Formula	Symmetry	System	Method	Remark	Result
bcc Mo(001)/Mo(001) interface with 15.1 × 10¹⁴ O atoms/cm² between the two sides	-	listed from the bottom up, close-packed rows parallel	LAK + Landauer transport	the same calculation in r2SCAN missed its lab check on sharp joins of pure metals; an idealized interface; a lower structure may exist	area-specific resistance 2.51 fΩ m²; average electron reflection coefficient 75.2 %; G/A (Landauer) 0.2991 ×10¹⁵ S/m²
gas-phase dissociation RhCp(PMe3) → RhCp + PMe3	-	-	r²SCAN-D4//ωB97X-D3(BJ)	not checked against measurements; a ground state's spin is unsure	bond dissociation energy (BDE) at 0 K 2.23 eV
gas-phase reaction SiHBr3 → SiBr2 + HBr	-	-	ωB97M-V//PBE0-D3(BJ)	not checked against measurements	ΔH_rxn at 298 K 209.3 kJ mol⁻¹
As-terminated GaAs(001) capped with Al₂O₃	-	Al atom (bonded to 2 O at 1.76 to 1.86 Å and 2 As at 2.41 to 2.47 Å; 0.3 Å into the amorphous Al2O3 from the interface) in a stack	PBEsol ΔSCF on HSE06 geometries	atoms' shifts narrowly missed their lab check; one small model of the interface; the frozen core made Al's shifts 12% off in test molecules	Al 2p chemical shift from the average binding energy in the bulk-like region of the amorphous Al₂O₃ -1.81 eV; initial-state Al 2p CLS (vs. a-Al₂O₃ interior average) -0.69 eV; final-state (relaxation) component of the Al 2p chemical shift referenced to the mean peak position inside the amorphous Al₂O₃ -1.12 eV
amorphous oxide of Ga and Zn in the atomic ratio 2:1	-	Zn atom (bonded to 6 O at 2.05 to 2.33 Å), defect-free, quenched sample 1	HSE06 on r²SCAN geometries	such values missed their lab check; a learned potential made the glass	zinc-67 quadrupolar coupling C_Q -19.2 MHz
diamond cubic Si	Fd-3m	Pt on Si's site next to interstitial O, charge 0	r2SCAN	such values missed their lab check; one k-point can split like atoms by about 0.3 eV; the frozen core may make Si's shifts 10 to 20% too large	initial-state Si 2p BE shift vs. the perfect crystal (avg. of 2 atoms, 3.9 Å from defect center) 0.08 eV; initial-state Si 2p BE shift vs. pristine bulk (one atom, 4.7 Å from defect center) -0.13 eV; initial-state Si 2p BE shift vs. pristine bulk (one atom, 4.8 Å from defect center) -0.06 eV; initial-state Si 2p BE shift vs. pristine bulk (one atom, 5.0 Å from defect center) 0.03 eV
organosilicate glass (SiCOH) with one methyl group to three Si (modelled as Si30C10O55H30)	-	reaction Si-O + H2 → Si-H + H-O of one molecule with one Si-O bond, at one 1.62 Å bond picked for a low transition state, with the attacked Si bonded to 4 O, and the leaving O to 2 Si at an angle of 122° to the bond	transition-state theory on r²SCAN+rVV10	not checked against measurements; the glass is a bond-switching model; may be several orders of magnitude too high; no tunnelling or back reaction	intrinsic rate constant at 25 °C with the molecule in place at the bond (log10 of the value in s⁻¹) -28.3; base-10 logarithm of the per-bond reaction rate in s⁻¹ under equilibrium with the gas phase (p = 1 bar, T = 25 °C) -29.9
hexagonal Pt₉Cu₃B₅	P6̄2m, hexagonal	r2SCAN structure	LAK	-	ballistic conductance per unit area across the (0001) plane 0.495 ×10¹⁵ S/m²; ballistic conductance per unit area across the (101̄0) plane 0.170 ×10¹⁵ S/m²; ballistic conductance per unit area across the (112̄0) plane 0.166 ×10¹⁵ S/m²; ballistic conductance per unit area across the (101̄1) plane 0.465 ×10¹⁵ S/m²
amorphous oxide of In and Ga in the atomic ratio 3:1	-	O atom (bonded to 4 In at 2.13 to 2.27 Å), defect-free, quenched sample 4	r2SCAN	such values missed their lab check; a learned potential made the glass	¹⁷O QCC (C_Q) -0.85 MHz; EFG asymmetry parameter η 0.61
amorphous oxide of In and Zn in the atomic ratio 1:5	-	Zn atom (bonded to 4 O at 1.92 to 2.01 Å), defect-free, quenched sample 1	LAK on r²SCAN geometries	such values missed their lab check; a learned potential made the glass	zinc-67 quadrupolar coupling C_Q 31.5 MHz
4H-SiC	-	interstitial Rh, net spin 0 μB at charge +3 and 1 μB at charge +2	r2SCAN	such energies were too low in their lab check	vertical PL energy, conduction band electron captured by the defect at q = +3 1.94 eV; E_opt (vertical), hole photoionization to the valence band from charge +3 0.67 eV
aqueous half-reaction [MoOF2(OH)2]⁻ + H2O + H⁺ + e⁻ ⇌ [MoF2(OH)3(H2O)]⁻	-	-	ωB97M-V/SMD//B3LYP-D4 with no outer waters	this method missed its lab check; the method's mean absolute error on like measurements is 0.49 V	E° vs SHE -0.47 V